DFT results

We ran r²SCAN+U shifted to the HSE06 gap on O₅SrTiV [C2/c] and found that its theoretical onset–gap separation (E_onset − E_gap) is 0.40 eV, its direct absorption edge (α = 10 μm⁻¹) is 3.58 eV, its direct optical absorption coefficient α at λ = 589 nm is 0.73 per μm and its η_max of an ideal 0.5 μm thick solar cell (direct transitions only) is 15.7 %.
We ran r²SCAN with spin–orbit coupling on Ba₃P₄Sn₂ [P2₁/c] and found that its valence-band spin splitting Δ_v is 0.00 meV, its coefficient α of the SOC-induced valence-band spin splitting is 0.00 eV Å, its SOC-induced conduction-band spin splitting is 0.00 meV and its linear spin-splitting coefficient of the conduction band is 0.00 eV Å.